Computed values

According to HSE06, arsenic incorporated on the aluminum sublattice (AsAl) in aluminum nitride (AlN) (charge -3, spin 1/2, about C1 symmetry, nucleus: Al with 4 N at 1.86 to 1.90 Å, 4.8 Å from the atom with the most spin) (remark: this charge is never the stable one; the isotropic part lacks core polarization) has a principal ²⁷Al hyperfine coupling of smallest magnitude of 15.1 MHz, an intermediate-magnitude principal component of A(²⁷Al) of 15.4 MHz and a largest-magnitude principal value of the ²⁷Al hyperfine tensor of 19.5 MHz.
According to HSE06, fluorine incorporated on the oxygen sublattice next to a hydrogen interstitial defect (F(O)–Hᵢ) in α-Al₂O₃ (charge -1, spin 1/2, about C1 symmetry, nucleus: Al with 6 O at 1.79 to 2.00 Å, 3.22 Å from the atom with the most spin) (remark: this charge is never the stable one; the isotropic part lacks core polarization) has a principal ²⁷Al hyperfine coupling of smallest magnitude of 45.9 MHz, an intermediate-magnitude principal component of A(²⁷Al) of 46.1 MHz and a largest-magnitude principal value of the ²⁷Al hyperfine tensor of 52.3 MHz.